Computed values

crystal, symmetry, case, theory, mean initial-state estimate of the O 1s binding energy [eV], range of the initial-state estimates of O 1s over the sites [eV]
ZrO(SO4), C2/c, element: O, "r2SCAN, initial state alone", 527.58, 2.32